Simulation summary

* Cp adlayer on Si-terminated Mo5Si3(110), supercell area of 1.01 nm²: rev-vdW-DF2 work function (4.0 per nm²) 4.17 eV, mean Bader charge per adsorbate (4.0 per nm²) -0.97 e, work function (5.0 per nm²) 4.18 eV, mean Bader charge per adsorbate (5.0 per nm²) -0.71 e
* H-passivated Si(100)-2×1 (one H on every dimer atom) after an uptake of 1.7 HF/nm², recoil ejection of SiF2 from the surface, outward momentum normal to the surface imparted to the entire SiF2 moiety, attached via 2 Si–Si bonds with its Si lying 1.38 Å beneath the topmost atom, 1.18 nm² simulation cell, 0 K: HSE06 on r²SCAN geometries (remark: the same calculation in r2SCAN missed its lab check on differences between elements' cohesive energies) frozen-atom removal energy (to take neutral SiF2 far away with every atom frozen) 3.57 eV
* loss of one F atom from adsorbed SiH2F to the surface, forming SiH2* and F*, on Si-terminated CoSi2(111): rev-vdW-DF2 (remark: this method missed its lab check) activation barrier from the adsorbed reactant 0.39 eV
* non-crystalline In–Ga–Zn oxide with [In]:[Ga]:[Zn] = 4:1:1, O atom (bonded to 3 In and 1 Ga; 2.46 Å from the defect) at an O vacancy holding one H (charge -1; as H on metal; the missing O was bonded to 4 In; nearest metals Ga at 1.7 Å, In at 1.7 Å, In at 1.8 Å, In at 3.2 Å and Zn at 3.6 Å): r2SCAN (remark: such values missed their lab check; a learned potential made the glass; it may ionize in a larger cell; metals trap two of the electrons, and in HSE06 such forms are almost never as stable as charge +1) quadrupole coupling C_Q of ¹⁷O 4.49 MHz, field-gradient asymmetry η 0.57